DFT results

formula  space group  case  method  remark  electron effective mass [electron masses]
TiBr2I2  Cmmm  +3.6% shear strain between [001] and [100]  SCAN  doubtful  0.63
lanthanum zirconium oxide  P21  -  r²SCAN  -  2.20
SnZn4Te5  Imm2  -  GGA-PBEsol  -  0.73
C4H8N10O8  P-1  P = 1.5 GPa  rVV10  doubtful  4.47